DFT results

compound; case; theory; remark; shift of the onset of the O K-edge absorption (relative to the same atom without the defect) [eV]; shift of the centroid of the O K-edge absorption (relative to the same atom without the defect) [eV]
amorphous form of In₂O₃; "O atom (of a hydroxyl; neighbours In at 2.23 Å (which has 6 O), In at 2.28 Å (6 O), In at 2.29 Å (6 O); H at 0.986 Å; 0.99 Å from the defect) at interstitial H (charge +1; as a hydroxyl; nearest metals In at 2.9 Å, In at 2.9 Å, In at 2.9 Å, In at 3.1 Å and In at 3.1 Å)"; r2SCAN with half a core hole; "such values missed their lab check; a learned potential made the glass"; 2.62; 1.70
amorphous InGaZnO4 of low density (5.53 g/cm³); "O atom (of a hydroxyl; neighbours In at 2.09 Å (which has 5 O), In at 2.14 Å (6 O), In at 2.52 Å (7 O); H at 0.996 Å; 1.0 Å from the defect) at interstitial H (charge +1; as a hydroxyl; nearest metals Zn at 2.5 Å, In at 2.6 Å, In at 2.6 Å, In at 2.7 Å and Ga at 2.9 Å)"; r2SCAN with half a core hole; "such values missed their lab check; a learned potential made the glass"; 1.93; 1.72
amorphous In-Ga-Zn oxide (In:Ga:Zn = 2:1:1); "O atom (neighbours Ga at 1.88 Å (which has 4 O), Ga at 2.02 Å (5 O), In at 2.15 Å (6 O), In at 2.40 Å (6 O); 2.6 Å from the defect) at an O vacancy (charge +2; the missing O was bonded to 2 Ga and 1 Zn; nearest metals Zn at 2.0 Å, Ga at 2.2 Å, Ga at 2.3 Å, Ga at 2.5 Å and Ga at 3.3 Å)"; r2SCAN with half a core hole; "such values missed their lab check; a learned potential made the glass"; -0.27; -0.43
non-crystalline In-Zn oxide of metal composition In:Zn = 1:1; "O atom (neighbours In at 2.05 Å (which has 5 O), In at 2.09 Å (5 O), In at 2.18 Å (6 O); 2.54 Å from the defect) at an O vacancy (charge 0; the missing O was bonded to 4 In; nearest metals In at 1.9 Å, In at 2.1 Å, In at 2.2 Å, In at 2.4 Å and Zn at 3.5 Å)"; r2SCAN with half a core hole; "such values missed their lab check; a learned potential made the glass; it may ionize in a larger cell"; -0.50; -0.47
amorphous In-Ga-Zn oxide (In:Ga:Zn = 4:1:1); "O atom (neighbours Ga at 1.96 Å (which has 4 O), In at 2.11 Å (5 O), In at 2.16 Å (5 O), In at 2.65 Å (6 O); 1.96 Å from the defect) at an O vacancy (charge +2; the missing O was bonded to 3 In and 1 Ga; nearest metals In at 2.2 Å, In at 2.3 Å, In at 2.4 Å, Ga at 2.4 Å and In at 3.1 Å)"; LAK with a full core hole on r2SCAN geometries; "such values missed their lab check; a learned potential made the glass"; -0.44; -0.40
amorphous In-Ga-Zn-O (In:Ga:Zn = 1:1:2); "O atom (of a hydroxyl; neighbours Zn at 1.92 Å (which has 4 O), Zn at 2.01 Å (4 O), In at 2.45 Å (6 O); H at 0.988 Å; 0.99 Å from the defect) at interstitial H (charge +1; as a hydroxyl; nearest metals Zn at 2.3 Å, Zn at 2.5 Å, Ga at 2.5 Å, In at 2.9 Å and Ga at 3.0 Å)"; r2SCAN with a full core hole; "such values missed their lab check; a learned potential made the glass"; 2.09; 0.75
amorphous In-Ga oxide (In:Ga = 3:1); "O atom (neighbours Ga at 1.91 Å (which has 5 O), Ga at 1.93 Å (5 O), In at 2.13 Å (5 O); 3.03 Å from the defect) at an O vacancy (charge 0; the missing O was bonded to 1 In and 2 Ga; nearest metals Ga at 2.0 Å, In at 2.0 Å, Ga at 2.7 Å, Ga at 3.2 Å and In at 3.5 Å)"; r2SCAN with a full core hole; "such values missed their lab check; a learned potential made the glass"; 0.23; 0.04
non-crystalline In-Ga oxide of metal composition In:Ga = 1:1; "O atom (of a hydroxyl; neighbours Ga at 1.93 Å (which has 5 O), In at 2.12 Å (5 O); H at 0.993 Å; 0.99 Å from the defect) at interstitial H (charge +1; as a hydroxyl; nearest metals Ga at 2.4 Å, In at 2.6 Å, In at 2.6 Å, In at 2.9 Å and In at 3.2 Å)"; LAK with a full core hole on r2SCAN geometries; "such values missed their lab check; a learned potential made the glass"; 1.93; 1.09
amorphous In-Ga-Zn-O (In:Ga:Zn = 10:1:1); "O atom (neighbours In at 2.09 Å (which has 5 O), In at 2.13 Å (4 O), Zn at 2.17 Å (4 O), In at 2.39 Å (5 O); 1.39 Å from the defect) at an O vacancy (charge +2; the missing O was bonded to 4 In; nearest metals In at 2.1 Å, In at 2.4 Å, In at 2.6 Å, In at 2.6 Å and Zn at 3.4 Å)"; LAK with a full core hole on r2SCAN geometries; "such values missed their lab check; a learned potential made the glass"; -0.07; -0.89
amorphous form of Ga₂O₃; "O atom (neighbours Ga at 1.84 Å (which has 4 O), Ga at 1.87 Å (4 O), Ga at 2.08 Å (5 O); 3.33 Å from the defect) at an O vacancy (charge +2; the missing O was bonded to 3 Ga; nearest metals Ga at 2.2 Å, Ga at 2.3 Å, Ga at 2.7 Å, Ga at 3.3 Å and Ga at 3.8 Å)"; LAK with a full core hole on r2SCAN geometries; "such values missed their lab check; a learned potential made the glass"; 0.60; -0.16